DFT results

compound, symmetry, method, resistivity times mean free path along worst axis [×10⁻¹⁶ Ω m²]
AgPd2RhBa8, "P2/m, no. 10", r²SCAN, 117